Calculated properties

When TiRhAs in F-43m is calculated with PBEsol (remark: without LO-TO splitting), the highest phonon wavenumber at q = 0 (without LO–TO splitting) is 257 cm-1.